* clean Ru(0001) compared with amorphous HfO2 with an OH density of 6.7 nm⁻², initial uptake of tricarbonyl(trimethylenemethane)ruthenium after the inhibitor acetic acid (100 Pa; a full layer wherever it stays), p_precursor = 10 Pa: transition-state theory on r2SCAN+rVV10 (no better than guessing on published processes) (remark: this method missed its lab check on sticking probabilities; first steps on ideal surfaces, not a film's selectivity; one patch of a glass that a learned potential made; this approach missed its lab check on selectivity; uptake on HfO2 may be too high; uptake on Ru(0001) is rough) log10 of the uptake rate on Ru(0001) over that on HfO2 (150 °C) -8.3, log10 of the uptake rate on Ru(0001) over that on HfO2 (250 °C) -6.9, log10 of the uptake rate on Ru(0001) over that on HfO2 (350 °C) -5.9